First-principles data

We ran LAK on CaAgGaSb2 (P3m1, no. 156) (biaxial ε_∥ = +2%, (0001) plane) and found that its mean density of states in a window of roughly ±0.2 eV centred on E_F is 0.219 states/eV per atom.